Simulation summary

ZrPdNiAl (space group F-43m, #216)
functional: HSE06
E_f: -0.76 eV atom⁻¹

Sc2TiZnC (space group P4/mmm, #123)
functional: MACE-MPA-0 (machine-learned potential)
E_f: -0.44 eV atom⁻¹

MgHf2C (space group P63/mmc, #194)
functional: revTPSS
E_f: -0.56 eV atom⁻¹

Sc2ZnC (space group P63/mmc)
functional: LDA
remark: doubtful: it includes the strain energy of another functional's geometry
E_f: -0.35 eV atom⁻¹